Task: estimate the r²SCAN result for vacancy-assisted gold migration in hexagonal Hf in #194 (replacing hafnium, with a hafnium-site vacancy as its partner).
Answer: local magnetic moment on Au in the transition state 0 μ_B, relaxation volume at the saddle point -11.1 Å^3 and shortest Au-Hf interatomic distance at the saddle point 2.70 Å